{"formula": "an O vacancy with added 2 H near the interface of orthorhombic Hf0.5Zr0.5O2(100) on amorphous SiO2", "case": "0.3 Å into the orthorhombic Hf0.5Zr0.5O2 from interface 1", "xc": "HISS", "remark": "one site in one model; the same calculation in HSE06 missed its lab check", "thermodynamic transition level (+2/0) with respect to the valence band maximum of orthorhombic Hf0.5Zr0.5O2 [eV]": 4.50, "thermodynamic transition level (0/-2) with respect to the valence band maximum of orthorhombic Hf0.5Zr0.5O2 [eV]": 5.79}